Computed values

tetragonal dicopper antimonide [P4/nmm, no. 129] by GGA-PBEsol => DOS within ~0.4 eV of E_F 0.295 states/eV per atom
tetragonal VWTa₂Ge₂Si₆ [I4mm, no. 107] by MACE-MPA-0 (machine-learned potential) => G_Hill 118.6 GPa, aggregate Young's modulus Y (VRH) 290.8 GPa, highest zone-center phonon frequency of the computed cell 341.9 cm-1, excess enthalpy over a mechanical mixture of P4mm WTaGeSi₃ and P4mm VTaGeSi₃ -0.610 meV per atom
rhombohedral chromium silicon tritelluride [R-3, no. 148], Sb dopant on a Si site (Sb_Si), 1 in 6 by LDA (remark: doubtful: the moment doesn't fit the electron count, so bands are partly filled on this k-mesh) => net μ_spin per cell 17.88 μ_B, largest atomic spin magnetic moment 3.520 μ_B
tetragonal tungsten silicide [I4/mmm, no. 139], Ni dopant on a Si site (Ni_Si), 1 in 18 by GGA-PBE => a-axis length 3.213 Å, unit cell dimension c 7.944 Å, average bond length at the dopant site (10 nearest neighbors) 2.599 Å, atomic volume change ΔΩ/Ω_0 -0.087 %
Si2CGe [Pmn21], (100) surface, 6.8 Å film by GGA-PBE => IP 4.97 eV
GeIn₂Te₄, 2D sheet by LDA => electron work function 5.37 eV
tetragonal GaAl₂As₃ (100) surface [I-4m2, no. 119], 6.0 Å film by HSE => calculated bandgap 0.85 eV
orthorhombic TiVO₄ (100) surface [Cmmm, no. 65], 9.8 Å film by GGA-PBE => nearest-neighbor distance averaged over all atoms 1.869 Å, extent of the slab's atomic coordinates along the surface normal 8.984 Å, smallest interatomic separation 1.783 Å
orthorhombic ordered Cd₀.₂₅Mg₀.₇₅O [Amm2, no. 38] by GGA-PBEsol => formation energy -2.24 eV/atom
rhombohedral Mg₂Cu₃Zn [R-3m, no. 166], neutral Cu-site vacancy (V_Cu), 24-atom cell, from the pure elements by LDA (remark: doubtful: it includes the strain energy of another functional's geometry) => defect formation enthalpy ΔH_f 1.63 eV
orthorhombic Pb₃Se₂Te [Immm, no. 71] by LDA => cell volume per atom 28.7 Å3/atom
tetragonal ordered Al₀.₅Ga₀.₅P [P-4m2, no. 115], neutral Ga-on-Al antisite (Ga_Al), 32-atom cell, from the pure elements by PET-MAD-S 1.6 (machine-learned potential) => defect formation enthalpy ΔH_f 0.43 eV